Simulation summary

Crystal & Case & Theory & Remark & F-C separation at the saddle point (bond broken in the reaction) [Å] & ν_imag of the transition state (lower bound) [cm⁻¹] \\
\hline
TiO2 (rutile, P4₂/mnm, clean (110) surface) & etch step CF4(g) → CF3 (on 1 O and 1 Ti) + F (on 1 Ti) (CF4 breaking its C-F bond), 1.15 nm² supercell & r2SCAN+rVV10 & sensitive to the slab's thickness & 2.22 & 248 \\
bare Ir(111) & etch step CF4(g) → CF3 (on 1 Ir) + F (on 1 Ir) (CF4 breaking its C-F bond), 1.02 nm² cell & r2SCAN+rVV10 & - & 2.27 & 108 \\
clean monoclinic HfO2(001) surface & etch step CF4(g) → CF3 (on 1 Hf and 1 O) + F (on 2 Hf) (CF4 breaking its C-F bond), 1.06 nm² supercell & r2SCAN+rVV10 & the surface is metastable, as it has a lower form & 2.09 & 276 \\
bare cobalt (0001) facet & etch step CH3F(g) → CH3 (on 3 Co) + F (on 3 Co) (CH3F breaking its C-F bond), 0.84 nm² supercell & r2SCAN+rVV10 & - & 1.87 & 585 \\